First-principles data

We ran r2SCAN on Ta4Nb5W2 (P-1) and found that its volume is 17.6 Å³ per atom.

We ran r2SCAN on LaCu2Al2 (I4/mmm) and found that its volume is 19.0 Å³ per atom.

We ran r2SCAN on La2Pd2In (P4/mbm) and found that its volume is 24.9 Å³ per atom.

When RbLaSeS (R3m) is calculated with r2SCAN+rVV10, the volume is 31.9 Å³ per atom.

We ran r2SCAN+U on Ni13Al4Sb2Si2O28 (C2/m) and found that its volume is 10.5 Å³ per atom.

We ran r2SCAN+rVV10 on Na3SrEu2BiSb2 (Amm2) and found that its volume is 31.0 Å³ per atom.

We ran r2SCAN on Nb2AuC (R3m) and found that its volume is 15.0 Å³ per atom.

When LuNiPb (P-62m) is calculated with r2SCAN, the volume is 19.8 Å³ per atom.